Calculated properties

* near-interface C_O plus H in an a-HfO2/a-InGaZnO4 stack, in the amorphous InGaZnO4, 6.7 Å away from interface 1: HISS (remark: one site in one model; a nearby site is lower; a lower state of another sort isn't counted; includes a wider rearrangement of the stack; the passivant doesn't stay bonded at the defect; an unsure charge correction; its depth differs with its charge; not checked against measurements) binding energy (positive if bound) relative to a free H atom (charge +3 before and after) 4.76 eV
* amorphous In-Ga oxide (In:Ga = 1:2), Ga atom (bonded to 5 O; 2.64 Å from the defect) at an O vacancy holding two H (charge +2; as one H on metal and a hydroxyl; the missing O was bonded to 3 Ga; nearest metals Ga at 1.8 Å, Ga at 2.3 Å, Ga at 2.7 Å, Ga at 3.0 Å and Ga at 3.0 Å): HSE06 on r²SCAN geometries (remark: such values missed their lab check; a learned potential made the glass; the sign means little, as η is near 1) quadrupole coupling C_Q of ⁷¹Ga 8.7 MHz
* Si2H6* → SiH3SiH2* + H* on Cl-precovered, Si-terminated tetragonal WSi2(112) (8.0 Cl/nm²), A = 1.24 nm²: optB88-vdW//rev-vdW-DF2 (remark: the same calculation in rev-vdW-DF2 missed its lab check on clean surfaces' barriers; the layer has a lower arrangement that the search missed; the saddle has no imaginary mode on a rigid slab; the surface itself rearranges; may include a further rebuilding of the surface; it binds differently on the clean surface) energy of the transition state less that on the clean surface, both relative to the gas 0.53 eV
* As segregant at the N-terminated Cu(111)/TiN(111) coincidence interface, Γ = 1/0.66 atoms/nm², 4:3 interface supercell, twisted by 30°, TiN lattice strained -2.4% and -2.4%: DFT (r2SCAN) (remark: not checked against measurements; an idealized interface, with no sites tried inside the TiN) segregation energy from a substitutional site in bulk Cu (negative if bound) (most stable site) 0.12 eV
* RuCl4 adsorbed on Al-precovered Ru(0001) with 13.8 Al atoms per nm², A = 1.02 nm²: rev-vdW-DF2 net Bader charge on the adsorbate -3.06 e, work function change on adsorption 0.19 eV, highest harmonic wavenumber of the adsorbate 277 cm-1
* amorphous SiO2 with 4.1 OH per nm², band of the wag of CH2 bonded to C and N (mixed with the umbrella of CH3 bonded to C; 2 modes per cell) at the reacting site before the step (O)2Hf(NEtMe)2* + H2O → (O)2Hf(NEtMe)(OH)* + HNEtMe (earlier: Hf(NEtMe)4 binds at O-H and loses NEtMe as HNEtMe, then the grafted group loses NEtMe as HNEtMe to another O-H), 1.5 nm² cell: r²SCAN+rVV10 (remark: one small patch, and a learned potential made the glass) share of the named motion in the band 56 %
* a single Ag adatom at a close-packed step of Au(100): r²SCAN+rVV10 (remark: this method missed its lab check on metal adatoms) adsorption energy at the step's foot, from the free atom (negative if bound) -3.152 eV
* O vacancy close to the GaN(0001)/HfO2 interface, Ga-face (0001) GaN/a-HfO2 interface 1, site 3.3 Å into the HfO2, bonded to 4 Hf: hybrid DFT (HSE06) (remark: one site in one model) net spin moment (charge state -1) 1 μB, shortest distance across the vacancy, Hf-Hf (charge state -1) 3.06 Å, largest Hirshfeld spin of one atom, on Hf (charge state -1) 0.27 μB
* niobium nitride (NbN) (Fm-3m, No. 225), constant hydrostatic P = 4 GPa, tension ∥ [100], other σij relaxed, σ and ε referenced to the state under P alone: DFT (r2SCAN) (remark: in r2SCAN the structure is unstable, or nearly so, even before it's strained) strain enthalpy (at 15% tensile strain) 241.0 meV/atom, strain enthalpy (at 17.5% tensile strain) 291.6 meV/atom
* amorphous In-Zn mixed oxide with a molar In-to-Zn ratio of 5:1, O atom (of a hydroxyl; neighbours Zn at 1.91 Å (which has 5 O), In at 2.10 Å (5 O); H at 1.005 Å; 1.0 Å from the defect) at interstitial H (charge -1; as a hydroxyl; nearest metals Zn at 2.3 Å, Zn at 2.6 Å, In at 2.7 Å, In at 2.7 Å and In at 3.0 Å): r²SCAN ΔSCF (remark: a learned potential made the glass; it may ionize in a larger cell; metals trap two of the electrons, and in HSE06 such forms are almost never as stable as charge +1; includes a lasting rearrangement of the glass; without the cell's charged background, about 0.2 eV higher per unit of positive charge) core-level O 1s binding-energy shift (relative to its element's mean in the defect-free film) 0.94 eV
* bare Mo(110), band of the bend of CH bonded to two C and Co (the 2nd highest in wavenumber of 6 such; one mode per cell) at the reacting site after the step CoCp(CO)2 → Co(C5H5)(CO)* + CO*, 1.1 nm² cell: r²SCAN+rVV10 (remark: such values missed their lab check in r2SCAN+rVV10; the product may have lower forms) harmonic wavenumber 1264 cm-1, harmonic wavenumber with D in place of H 993 cm-1
* monoclinic zirconia, rhodium incorporated on the zirconium sublattice, charge 0, spin 1/2, about C1 symmetry, nucleus: Zr with 7 O at 2.07 to 2.27 Å, 3.61 Å from the atom with the most spin: hybrid DFT (HSE06) (remark: hardly checked against measurements for such a metal; the isotropic part is numerically unsure by about 3 MHz; the isotropic part lacks core polarization) isotropic ⁹¹Zr hyperfine coupling a -3.78 MHz